Calculated properties

Within transition-state theory on rev-vdW-DF2//r2SCAN+rVV10, the reaction HfCl4 → HfCl3* + Cl* at a full inhibitor layer of (dimethylamino)trimethylsilane (bound by SiMe3(NMe2) → SiC5H14N* + ½ H2; 1.9 per nm²), less one molecule per cell, on clean ruthenium (0001) surface (A = 1.57 nm², P = 10 Pa) (remark: not checked against measurements; the product can fall back, so it assumes a further step that takes 1 s; with estimated vibrations) is found to have a log10(net TOF / s⁻¹) at 150 °C, without competing reactions of -2.7, a log10(net TOF / s⁻¹) at 250 °C, without competing reactions of -2.1 and a log10(net TOF / s⁻¹) at 350 °C, without competing reactions of -1.7. Within ωB97M-V/SMD//B3LYP-D4 with no outer waters, [Cu(C2H2O2S)(H2O)2]- (solvent: water) (distorted T-shaped, singlet, ligand bound by 1 thiol S; ligand, in any protonation state: thioglycolate) is found to have a Wiberg bond order from Cu to the ligand's thiol S of 0.44, a lowest Cu–O(H2O) WBI of 0.06 and a maximum copper–water bond order (Wiberg) of 0.13.